Computed values

| Compound | Space group | Functional | Result |
|---|---|---|---|
| Cd4TeSe3 | P-43m | LDA | volume 28.3 Å³/atom |
| SnSi7C8 | P-4m2 | r²SCAN+rVV10 | formation energy -0.18 eV/atom |